crystal & system & theory & remark & result \\
\hline
Ge(100)-(2×1), OH + H on every dimer, non-alternating (all OH on the same side of the dimer row) & reaction O-H* + AlMe2(OiPr) → O-AlMe(OiPr)* + CH4 (first ligand exchange), 1.28 nm² simulation cell & r²SCAN+rVV10 & not checked against measurements & reactant adsorption energy (negative if bound) -1.94 eV; reaction energy from separated reactants to separated products -2.07 eV; reaction energy for the lowest-energy site found, between separated reactants and separated products -2.72 eV; reaction energy to the adsorbed product state, referenced to the separated reactants, before desorption -2.28 eV; desorption energy of the gaseous product 0.21 eV \\
α-cristobalite SiO2(101) with 4.9 single silanols per nm² & reaction O-Si(SiCl3)Cl2* + N2H4 → O-Si(SiCl3)Cl(NHNH2)* + HCl (co-reactant's ligand exchange; following O-H* + Si2Cl6 → O-Si(SiCl3)Cl2* + HCl; the grafted Si is bonded to one O of the surface; SiCl3 = trichlorosilyl), 1.63 nm² cell & HSE06-D3(BJ)//r²SCAN+rVV10 & not checked against measurements & E$_{ads}$ before reaction (negative = bound) -1.02 eV; reaction energy from separated reactants to separated products 0.06 eV; net energy change from isolated reactants to isolated products at the most favorable site examined -0.03 eV; ΔE$_{rxn}$ from separated reactants to products still adsorbed on the surface -0.31 eV; desorption energy of the gas-phase product 0.37 eV \\
β-Si$_{3}$N$_{4}$(0001) with OH and NH coverages of 6.0 and 6.0 nm⁻² & etch step (*N)2Si(OH)2 + H2O(g) → (*N)Si(OH)3 + *NH (H2O breaking the Si-N back bond; once the site has reacted with 1 H2O; the site also has a dative bond to *NH2), lateral cell size: 1.50 nm² & HSE06-D3(BJ)//r²SCAN+rVV10 with a CCSD(T) cluster correction & not checked against measurements; the surface is metastable, as it has a lower form & E$_{ads}$ of the reactant (negative if bound) -0.69 eV \\
Si(110), with one F on each top Si atom & etch step (*Si)(*SiF)SiF2 + HCl(g) → (*Si)SiClF2 + *SiHF (HCl breaking the Si-Si chain bond; once the site has reacted with 1 F2), 1.25 nm² cell & RPBE//r²SCAN+rVV10 & not checked against measurements & E$_{ads}$ of the reactant (negative if bound) 0.09 eV; product energy minus the sum of the isolated reactant energies 0.53 eV \\